First-principles data

| Formula | Space group | Method | Result |
|---|---|---|---|
| monoclinic Al3 Mg1 Ni6 | P21/m, no. 11 | r2SCAN | bulk modulus 160 GPa |
| monoclinic C6H10BaNiO11 | Cc, no. 9 | r2SCAN+U+rVV10 | bulk modulus 25 GPa |
| MgPdAuGa | Pmmm | r2SCAN | colour CIELAB (L*) 85; colour CIELAB (a*) 0.00; colour CIELAB (b*) 6; colour CIELAB (C*) 6 |
| NbMo14Cr | P4/mmm | r2SCAN | mean interband ε2 from 800 to 2500 nm 23 |